HSE06-D3(BJ)//r²SCAN+rVV10 run on amorphous HfO2 film surface with an areal OH density of 6.7/nm², reaction O-H* + Hf(MeCp)2Me2 → O-Hf(MeCp)2Me* + CH4 (Hf(MeCp)2Me2 = dimethylbis(methylcyclopentadienyl)hafnium) at a full inhibitor layer of butanethiol (bound by BuSH + OH* → C4H9S* + H2O; 3.3 per nm²), less one molecule per cell,, simulation cell cross-section 1.19 nm² (remark: not checked against measurements; one patch of a glass that a learned potential made) finished: transition-state energy (relative to the separated reactants) = -0.53 eV, activation barrier (from the adsorbed state) = 0.46 eV, shift of the transition-state energy by the inhibitor (inhibited less uninhibited surface, each at its best site) = 0.10 eV, reaction energy (from the separated reactants to the adsorbed products) = -2.71 eV, reaction energy (from the separated reactants to the separated products) = -2.68 eV
rev-vdW-DF2 on r²SCAN+rVV10 geometries run on a-SiC:H with 42 at.% H (modeled as Si40C44H60), reaction Si-H + H2 → Si-H + H2 of one molecule with one Si-H bond, for one reaction site picked to give a low-energy transition state, where H bonded to 1 Si is displaced from Si bonded to 1 H and 3 C, breaking a 1.47 Å bond (remark: barely checked against measurements; the glass is a bond-switching model; other bonds change too; probably about 0.2 eV too low, to judge by coupled cluster on molecules) finished: transition-state energy (relative to the free gas and the empty glass) = 2.30 eV, activation barrier (from the molecule's lowest state beside the bond) = 2.28 eV